With r2SCAN ΔSCF on r2SCAN+rVV10 geometries, we obtain for a Cl atom (in Cl3HTa; bonded to Ta; Cl-Ta 2.35 Å; one of 2 alike) of the adsorbed product of the step O-TaCl4* + SiH4 → O-TaHCl3* + SiH3Cl (earlier: TaCl5 binds at O-H and loses Cl as HCl) on (101) surface of α-cristobalite SiO₂ with a single-silanol density of 4.9 nm⁻² (coverage 0.61 per nm²) (remark: not checked against measurements; the product may have lower forms) a core-level Cl 2p3/2 binding-energy shift relative to Cl bonded to Ta in gaseous TaCl₅, a mean over 5 such atoms of -1.07 eV, a ΔEIS(Cl 2p3/2) relative to Cl bonded to Ta in gaseous TaCl₅, averaged over 5 such Cl atoms of -0.58 eV and a final-state component of the Cl 2p3/2 core-level shift (CLS) vs. Cl bonded to Ta in gas-phase TaCl₅, mean of 5 such atoms of -0.49 eV.
Calculations on a Cl atom (bonded to 2 Hf of the surface) of reacted SiMeCl3 (split into CH3Cl2Si (on Hf and O) and Cl (on Hf)) on bare monoclinic HfO2(-111) (coverage 0.76 per nm²) with r2SCAN ΔSCF on r2SCAN+rVV10 geometries (remark: not checked against measurements; other products may be lower) yield a core-level Cl 2p3/2 binding-energy shift (relative to Cl bonded to Si in gaseous SiMeCl3) of -2.70 eV, an initial-state part of the Cl 2p3/2 shift (relative to Cl bonded to Si in gaseous SiMeCl3) of -1.02 eV and a final-state (screening) part of the Cl 2p3/2 shift (relative to Cl bonded to Si in gaseous SiMeCl3) of -1.68 eV.
Calculations on a Cl atom (in Cl4HMo; bonded to Mo; 5.1 Å above the adsorbate-free surface's top heavy atom) of reacted MoOCl4 (split into Cl4Mo (on H) and O (on Si)) on H/Si(100)-(2×1) (1 ML, one H per dimer atom) (coverage 0.85 per nm²) with HSE06 ΔSCF on r2SCAN+rVV10 geometries (remark: not checked against measurements; other products may be lower; less sure, as electrons probably drifted into a level that the hole pulls down) yield a Cl 2p3/2 core-electron binding energy shift (ΔCEBE) relative to Cl bound to Mo in an isolated MoOCl₄ molecule of -2.54 eV.
With r2SCAN ΔSCF on r2SCAN+rVV10 geometries, we obtain for a Cl atom (in Cl5Si2; bonded to Si; one of 5 alike) of the adsorbed product of the step O-H* + Si2Cl6 → O-Si(SiCl3)Cl2* + HCl (SiCl3 = trichlorosilyl) on amorphous Al₂O₃ surface at a coverage of 7.2 OH per nm² (coverage 0.90 per nm²) (remark: not checked against measurements; one small patch, and a learned potential made the glass; the surface is metastable, as it has a lower form; the product may have lower forms) a Cl 2p3/2 core-electron binding energy shift (ΔCEBE) relative to Cl bound to Si in an isolated Si₂Cl₆ molecule of -1.17 eV, an initial-state contribution to the chlorine 2p3/2 chemical shift from chlorine bonded to silicon in Si₂Cl₆ vapour of -0.49 eV and a final-state contribution to the Cl 2p3/2 core-level shift relative to Cl bonded to Si in gas-phase Si₂Cl₆ of -0.68 eV.
With PBEsol ΔSCF on r2SCAN+rVV10 geometries, we obtain for a Cl atom (bonded to Hf; one of 4 alike) of intact adsorbed HfCl4 on (OH + H)/Si₀.₅Ge₀.₅(100) (Si–OH and Ge–H on each dimer, alternate sides of the row) (coverage 0.82 per nm²) (remark: not checked against measurements; one random arrangement of the alloy) a Cl 2p3/2 core-electron binding energy shift (ΔCEBE) relative to Cl bound to Hf in an isolated HfCl₄ molecule of -2.07 eV.
With RPBE ΔSCF on r2SCAN+rVV10 geometries, we obtain for a Cl atom (bonded to 3 Ta of the surface; one of 4 alike) of reacted MoCl5 (split into Mo (on Ta) and 5 × Cl (on Ta)) on Ta(110) (clean surface) (coverage 0.81 per nm²) (remark: not checked against measurements; other products may be lower) a Cl 2p3/2 binding energy shift relative to Cl bonded to H in gas-phase HCl (work function of the adsorbate-free surface added) of -3.12 eV.
With r2SCAN ΔSCF on r2SCAN+rVV10 geometries, we obtain for a Cl atom (bonded to Ti, and to Ge of the surface) of intact adsorbed TiCl4 on clean Ge(100)-p(2×2) surface with asymmetric dimers (coverage 0.78 per nm²) (remark: not checked against measurements) a Cl 2p3/2 core-electron binding energy shift (ΔCEBE) relative to Cl bound to Ti in an isolated TiCl₄ molecule of -2.22 eV, an initial-state contribution to the chlorine 2p3/2 chemical shift from chlorine bonded to titanium in TiCl₄ vapour of -0.16 eV and a final-state contribution to the Cl 2p3/2 core-level shift relative to Cl bonded to Ti in gas-phase TiCl₄ of -2.06 eV.